Ni3S4 (trinickel tetrasulfide) (I41/amd), neutral V(Ni) center (4-fold site), 28-site supercell, μ_Ni at the Ni-rich limit / r2SCAN+rVV10 / defect formation enthalpy ΔHf: 1.53 eV